Calculated properties

Within DFT (r2SCAN), As substituting for Pt in fluorite-type PtAl2 (Fm-3m) (1 in 16) (remark: doubtful) is found to have a substitutional energy of 1.50 eV.
The (11-20) facet of MnNaCs2H6 (#164) (12.4 Å thin film) was studied in DFT-PBEsol, where its largest on-site spin moment equals 1.785 Bohr magnetons.
Ga2Cd2ZnLa2 (#8) was studied in BEEF-vdW, where its average DOS within approximately ±0.4 eV of the Fermi level equals 0.630 states/eV per atom.
Within GFN1-xTB (tight binding), SiGe7 (Amm2) is found to have a calculated energy band gap of 0.00 eV.
A B_i⁰ center in AlGaBN3 (#36) (24-atom simulation cell) was studied in MGGAC, where its net spin magnetisation per cell equals 1 Bohr magnetons and its largest on-site spin moment equals 0.255 Bohr magnetons.
Cu2NiCo (#160) was studied in DFT-PBEsol, where its V/N equals 10.8 Å^3/atom.
The (100) facet of MoAgLiO4 (#82) (12.6 Å thin film) was studied in hybrid DFT (HSE06), where its surface energy γ equals 0.24 J m-2.
The (11-20) surface of Mg2NiSi (P63/mmc) (4.1 Å film) was studied in MS-PBEl, where its E_vac − EF equals 3.73 eV.
Within hybrid DFT (HSE06), a neutral Ga vacancy in Rh6PtGa (C2/m) (32-atom cell, from the pure elements) (remark: doubtful: it includes the strain energy of another functional's geometry) is found to have a defect formation enthalpy ΔHf of 3.69 eV.
Within DFT (r2SCAN), PtPdFe2Hf4Sb4 (#82) is found to have an electron effective mass of 1.45 m_e.
Within DFT-PBEsol, the (110) surface of MnAuCuAl (F-43m) (4.3 Å film) (remark: doubtful) is found to have a spin polarization near the Fermi level of -14.50 %.
B20 AlPd was studied in DFT-PBEsol, where its unit-cell edge length a equals 4.850 angstrom. When AlPd (P213) is measured, a = 4.867 Å (FeSi type (B20), high-temperature phase).
A Cu_i⁰ center in Sc3LaO6 (#146) (40-atom cell, chemical potentials of the pure elements) was studied in MACE-MPA-0 (machine-learned potential), where its defect formation enthalpy ΔHf equals 2.79 eV.
The (110) surface of RbSnCl2I (P-1) (13.8 Å film) was studied in hybrid DFT (HSE06), where its calculated minimum vertical band gap equals 3.707 eV.
The (001) facet of Zn6Cu5 (#71) (11.3 Å thin film) was studied in SG4, where its average DOS within approximately ±0.2 eV of the Fermi level equals 0.288 states/eV per atom.
An Ag_Mg center in ZnCd2MgTe4 (#1) (sublattice concentration 1/4) was studied in PET-OMat-S+D3(BJ) (machine-learned potential), where its substitutional energy equals 1.81 eV.